DFT results

According to PW6B95-D3(BJ)//ωB97X-D3(BJ), the gas-phase Ti(CH<sub>3</sub>)<sub>2</sub>Cl<sub>2</sub> + Al(CH<sub>3</sub>)<sub>3</sub> ligand-exchange product complex before dissociation into Ti(CH<sub>3</sub>)<sub>3</sub>Cl and Al(CH<sub>3</sub>)<sub>2</sub>Cl (singlet) (remark: not checked against measurements) has an enthalpy at 298 K with respect to the infinitely separated reactants of -57.1 kJ/mol.
According to PW6B95-D3(BJ)//ωB97X-D3(BJ), the reactant complex (RC) of the protolysis AlCl3(g) + PH3(g) → Al(PH2)Cl2(g) + HCl(g) (S = 0) (remark: not checked against measurements) has an enthalpy at 298 K with respect to the infinitely separated reactants of -78.5 kJ/mol.
According to PBE0-D3(BJ)//ωB97X-D3(BJ), an intermediate in the gas-phase formation of WOClF<sub>3</sub> and BCl<sub>2</sub>F from WOF<sub>4</sub> and BCl<sub>3</sub> via ligand exchange (singlet, with both the old and the new bonds) (remark: not checked against measurements) has an enthalpy at 298 K with respect to the infinitely separated reactants of 6.8 kJ/mol.
According to PBE0-D3(BJ)//ωB97X-D3(BJ), the product complex of the gas-phase ligand exchange Pt(acac)2 + SiH2Cl2 → PtH(acac) + SiHCl2OC(CH3)(CHC(CH3)(O)) (singlet; acac: acetylacetonate) (remark: not checked against measurements) has an enthalpy at 298 K with respect to the infinitely separated reactants of -76.7 kJ/mol.
According to PW6B95-D3(BJ)//ωB97X-D3(BJ), the product complex of the gas-phase abstraction MoCl4 + GeH3 → MoCl3 + GeH3Cl (quartet) (remark: not checked against measurements) has an enthalpy at 298 K with respect to the infinitely separated reactants of -99.2 kJ/mol.
At the ωB97M-V//ωB97X-D3(BJ) level, the pre-reactive complex for the protonolysis reaction Ru(NH<sub>2</sub>)F<sub>4</sub> + NH<sub>3</sub> → Ru(NH<sub>2</sub>)<sub>2</sub>F<sub>3</sub> + HF in the gas phase (doublet) (remark: not checked against measurements) shows an enthalpy at 298 K with respect to the infinitely separated reactants of -123.1 kJ/mol.
At the PBE0-D3(BJ)//ωB97X-D3(BJ) level, the reactant complex of the gas-phase protolysis SiH(N(CH3)2)(OH)2 + H2O → Si(N(CH3)2)(OH)3 + H2 (singlet) (remark: not checked against measurements) shows an enthalpy at 298 K with respect to the infinitely separated reactants of -30.7 kJ/mol.
According to ωB97M-V//ωB97X-D3(BJ), the gas-phase AlF<sub>3</sub> + SiCl(CH<sub>3</sub>)<sub>3</sub> ligand-exchange product complex before dissociation into AlClF<sub>2</sub> and SiF(CH<sub>3</sub>)<sub>3</sub> (singlet) (remark: not checked against measurements) has an enthalpy at 298 K with respect to the infinitely separated reactants of -122.2 kJ/mol.
At the PW6B95-D3(BJ)//ωB97X-D3(BJ) level, the reactant complex of the gas-phase protolysis InCl2F + HF → InClF2 + HCl (singlet) (remark: not checked against measurements) shows an enthalpy at 298 K with respect to the infinitely separated reactants of -37.5 kJ/mol.
At the r²SCAN-D4//ωB97X-D3(BJ) level, the product complex formed when Sb(N(CH<sub>3</sub>)<sub>2</sub>)3 is protonolyzed by N<sub>2</sub>H<sub>4</sub> in the gas phase to Sb(N(CH<sub>3</sub>)<sub>2</sub>)2(NH<sub>2</sub>NH) and HN(CH<sub>3</sub>)<sub>2</sub> (singlet) (remark: not checked against measurements) shows an enthalpy at 298 K with respect to the infinitely separated reactants of -28.2 kJ/mol.
At the r²SCAN-D4//ωB97X-D3(BJ) level, the reactant complex of the gas-phase ligand exchange Ru(acac)2(CO)2 + AlCl3 → Ru(acac)Cl(CO)2 + Al(acac)Cl2 (singlet; acac: acetylacetonate) (remark: not checked against measurements) shows an enthalpy at 298 K with respect to the infinitely separated reactants of -129.5 kJ/mol.
According to r²SCAN-D4//ωB97X-D3(BJ), the product complex of the gas-phase protolysis W((CH3)3CN)2(N(CH3)2)2 + N2H4 → W((CH3)3CN)2(N(CH3)2)(NH2NH) + HN(CH3)2 (singlet) (remark: not checked against measurements) has an enthalpy at 298 K with respect to the infinitely separated reactants of -37.7 kJ/mol.